calcium titanate-type MgAl$_{2}$O$_{4}$, Zn incorporated on the Mg sublattice (Zn$_{\mathrm{Mg}}$), 1 in 6
functional: vdW-DF-cx
remark: doubtful: it includes the strain energy of another functional's geometry
substitution energy: 2.67 eV

Sc5Co2Au (space group Fmmm), Ni substituting for Au, 1 in 4
functional: DFT (r2SCAN)
substitution energy: 1.26 eV